First-principles data

* Ba2MgB2S6 [C2/m, No. 12], (100) facet, 14.9 Å thick film: rSCAN calculated band gap 2.0 eV
* Y3RhNi [P2_1/m, No. 11], (010) facet, 11.8 Å thick film: GGA-PBEsol calculated band gap 0.0 eV
* Ca3MgMo4O16 [C2, No. 5]: HSE calculated band gap 4.1 eV
* SrSeO3 [P2_1/m, No. 11], (100) facet, 12.6 Å thick film: HSE calculated band gap 5.3 eV